Calculated properties

- 4H-SiC, nearest-neighbor Hᵢ–v_{Si} pair, 4H polytype, charge -3, Cs symmetry, local vibrational mode: the 3rd highest of 3 found about its light atoms, a bend or wag of H across its bond to C: r²SCAN (remark: further local modes may be missing) isotopic shift Δω in the harmonic approximation (¹³C relative to ¹²C at a site 1.10 Å from the H of the defect) -8.1 1/cm